DFT results

formula & case & theory & remark & ΔE_tot w.r.t. AbA BaB stacking [meV per unit cell] & vertical distance between the nearest atomic planes of adjacent layers [Å] & electrostatic potential difference (vacuum above minus vacuum below) [mV] \\
\hline
bilayer of WSSe (S-W-Se from the bottom) on WSe2 with its upper layer shifted 5/12 of the cell's long diagonal from AbA AcA stacking & sites lettered from the bottom, anions in capitals, strained to a common lattice, AbA BaB is at 1/3 & r²SCAN+rVV10 & not checked against measurements & 10.00 & 3.245 & 647.2 \\